orthorhombic MgZnO2 in Pmma, No. 51, aluminum substitutional on zinc, 1 in 8 / optB88-vdW (remark: doubtful: it includes the strain energy of another functional's geometry) / substitution energy -2.11 eV